Calculated properties

Within a collision-limit estimate on ωB97M-V//PBE0-D3(BJ), the gas-phase reaction [AlCl2(NEt2)]2 → 2 AlCl2(NEt2) (remark: not checked against measurements) is found to have a log₁₀ of the upper-bound high-pressure-limit rate coefficient in s⁻¹ at 200 °C of -9.5, a log₁₀ of the upper-bound high-pressure-limit rate coefficient in s⁻¹ at 300 °C of -4.2 and a log₁₀ of the upper-bound high-pressure-limit rate coefficient in s⁻¹ at 400 °C of -0.6.